Compound  System  Theory  Remark  Result
hydroxylated monoclinic HfO2(-111), with 2.3 terminal OH and 2.3 bridging OH per nm²  Cl atom (bonded to Hf of the surface) of reacted HfCl4 (split into Cl3Hf (on Hf and O) and Cl (on Hf)), coverage 0.76 per nm²  r2SCAN on r2SCAN+rVV10 geometries  other products may be lower  Q_Bader of Cl (ground state) -0.68 e; Bader charge on core-ionised Cl, counting the hole's positive charge 0.05 e; Bader electrons gained by the adsorbate upon core-hole creation (overestimates the charge transfer) 0.24
clean α-Al2O3(0001) slab  Cl atom (bonded to O of the surface) of reacted Cl2 (split into Cl (on O) and Cl (on Al)), surface coverage 0.73 nm⁻²  r2SCAN on r2SCAN+rVV10 geometries  other products may be lower; less sure, as electrons probably drifted into a level that the hole pulls down  Bader charge on core-ionised Cl, counting the hole's positive charge 0.54 e; Bader electrons gained by the adsorbate upon core-hole creation (overestimates the charge transfer) 0.62